Simulation summary

At the hybrid DFT (HSE06) level, N on O's site in amorphous InGaZnO4 (cooled at 270 K/ps) (at an O site originally bonded to Ga at 1.90 Å, Ga at 2.04 Å, In at 2.12 Å, In at 2.30 Å) (remark: a learned potential made the glass; not checked against measurements, and a related check on crystals missed; a single hole may be bound too weakly; one site in one model) shows a correlation energy U of -0.68 eV.